Task: estimate the DFT (r2SCAN) result for Ca5Ge2P6 (Pbam).
Answer: hole mass (along c) 0.20 m_e, hole mass (along b) 1.7 m_e and hole mass (along a) 12 m_e

Q: What does DFT (r2SCAN) give for RuBiO4 (C2/c)?
A: The hole mass (at 8° from a) is 0.27 m_e, the hole mass (along b) is 0.84 m_e and the hole mass (at 8° from the normal to the ab plane) is 1.0 m_e.

Task: estimate the r2SCAN+rVV10 result for BaH2Br4 (Fdd2).
Answer: hole mass (along c) 0.92 m_e, hole mass (along b) 4.2 m_e and hole mass (along a) 6.5 m_e

Task: estimate the r2SCAN+rVV10 result for SrNdCuSe3 (Cmcm).
Answer: hole mass (along c) 0.76 m_e, hole mass (along a) 0.80 m_e and hole mass (along b) 1.8 m_e

Q: What does DFT (r2SCAN) give for PtPr2BaO5 (P4/mbm)?
A: The hole mass (in the ab plane) is 5.2 m_e and the hole mass (along c) is 1.3 m_e.

Q: What does r2SCAN+rVV10 give for CaGe3Se4 (Pm)?
A: The hole mass (at 15° from a) is 0.15 m_e, the hole mass (along b) is 0.25 m_e and the hole mass (at 15° from the normal to the ab plane) is 0.29 m_e.

Q: What does r2SCAN+rVV10 give for TlMnNpSe3 (P21/m)?
A: The hole mass (along b) is 0.95 m_e, the hole mass (at 4° from [10−1]) is 17 m_e and the hole mass (at 8° from [101]) is 29 m_e.

Task: estimate the r2SCAN+rVV10 result for CuAg2SrCl6 (P1).
Answer: hole mass (at 8° from c) 3.5 m_e, hole mass (at 9° from a) 7.0 m_e and hole mass (at 6° from the normal to the ac plane) 38 m_e

Q: What does r2SCAN+rVV10 give for C20H20N10NiO2S4 (P-1)?
A: The hole mass (at 6° from a) is 44 m_e.

Task: estimate the r2SCAN+rVV10 result for ZrGeF6 (Cmme).
Answer: hole mass (along b) 1.0 m_e, hole mass (along c) 1.5 m_e and hole mass (along a) 22 m_e

Task: estimate the DFT (r2SCAN) result for KCsSiO3 (P-1).
Answer: hole mass (at 13° from [01−1]) 5.0 m_e, hole mass (at 17° from [1−1−1]) 11 m_e and hole mass (at 14° from [101]) 22 m_e

Q: What does r2SCAN+U give for MnAgO2 (Cmcm)?
A: The hole mass (along c) is 1.9 m_e, the hole mass (along b) is 1.9 m_e and the hole mass (along a) is 3.7 m_e.

Task: estimate the r2SCAN+U result for NiAgLiF4 (Imma).
Answer: hole mass (along a) 17 m_e, hole mass (along b) 21 m_e and hole mass (along c) 28 m_e

Task: estimate the r2SCAN+rVV10 result for Pb4GeTe5 (I4).
Answer: hole mass (in the ab plane) 0.16 m_e and hole mass (along c) 0.49 m_e

Task: estimate the DFT (r2SCAN) result for Ru6Bi4O19 (P1).
Answer: hole mass (at 16° from the normal to the ac plane) 5.2 m_e, hole mass (at 14° from [1−11]) 8.6 m_e and hole mass (at 10° from [10−1]) 17 m_e

Task: estimate the DFT (r2SCAN) result for SnCrCuSe4 (Imma).
Answer: hole mass (along a) 0.66 m_e, hole mass (along c) 0.72 m_e and hole mass (along b) 1.4 m_e